First-principles data

| compound | space group | case | theory | remark | result |
|---|---|---|---|---|---|
| Hf2TaGe6 | C222 | (001) facet, 6.9 Å slab | DFT-PBEsol | doubtful | electronic density of states near the Fermi level (within about 0.2 eV) 0.659 states/eV per atom |
| Ca2LaAu2 | P4/mbm | - | PET-OMat-S (machine-learned potential) | - | elastic tensor component C44 22.54 GPa; Poisson's ratio (Voigt–Reuss–Hill average) 0.345; speed of sound (longitudinal, polycrystalline) 2.975 km s⁻¹; S-wave velocity of the polycrystalline material 1.448 km s⁻¹; elastic Debye temperature θD 158.6 K |
| FeBi2F8 | C2/m | (100) facet, 9.3 Å slab | WC | doubtful: it includes the strain energy of another functional's geometry | surface energy σ 1.15 J/m^2 |
| CaBi2O4 | R-3m | sheet, 1 layer | rev-vdW-DF2 | - | CBM depth below vacuum 1.74 eV |
| D022 TaAl3 | - | Zn on the Ta site, on 1 of 9 sublattice sites | DFT-PBEsol | - | electronic density of states near the Fermi level (within about 0.4 eV) 0.242 states/eV per atom |
| BaNiGa2 | R-3m | - | DFT-r2SCAN | - | heat of formation -0.43 eV atom⁻¹ |
| Nb2MoCo | Fm-3m | Ti on the Nb site, on 1 of 16 sublattice sites | DFT-r2SCAN | - | energy of substitution -0.41 eV |
| half-Heusler ZrRuSb | - | (110) facet, 6.6 Å slab | HISS | - | electronic density of states near the Fermi level (within about 0.2 eV) 0.557 states/eV per atom |
| Y2GeO5 | C2/c | Co substituting for Ge, 1 in 4 | DFT (LDA) | - | net magnetic moment of the simulation cell (spin only) 5 μB; maximum local spin moment 2.978 μB |
| InAsS4 | I-4 | - | DFT-r2SCAN | - | lattice parameter along the a axis 5.826 Å; lattice parameter c 9.308 Å |
| Ag5Cu4 | Fmmm | (010) facet, 6.1 Å slab | optPBE-vdW | - | WF 4.61 eV |
| MnCu4ZnAl2 | P4/mmm | - | DFT-PBEsol | - | electronic density of states near the Fermi level (within about 0.4 eV) 0.379 states/eV per atom; spin polarization P close to the Fermi level -18.22 %; maximum local spin moment 3.140 μB |